Simulation summary

transition-state theory on rev-vdW-DF2//r2SCAN+rVV10 (no better than guessing on published processes) predicts that the initial uptake of MoO2Cl2 after the inhibitor 3-hexyne (100 Pa; a layer with a one-molecule gap in each cell wherever it stays) on bare Mo(110) as against amorphous Ta2O5 with 4.7 × 10¹⁴ OH/cm² (at 10 Pa precursor) (remark: this method missed its lab check on sticking probabilities; first steps on ideal surfaces, not a film's selectivity; one patch of a glass that a learned potential made; the slab has a lower form; this approach missed its lab check on selectivity; uptake on Mo(110) may be too high; uptake on Ta2O5 may be too high) has a lg of the substrate-to-substrate uptake rate ratio, Mo(110) divided by Ta2O5, T = 250 °C of 0.0, a lg of the substrate-to-substrate uptake rate ratio, Mo(110) divided by Ta2O5, T = 400 °C of 0.0 and a lg of the substrate-to-substrate uptake rate ratio, Mo(110) divided by Ta2O5, T = 550 °C of 0.3.